First-principles data

BaSrZnP2 (space group Cmc21)
functional: r2SCAN+rVV10
atomic volume: 28.0 Å3/atom

Hf3Si(1 1 1) slab (space group P42/n)
functional: DFT-r2SCAN
surface formation energy: 2.16 J/m2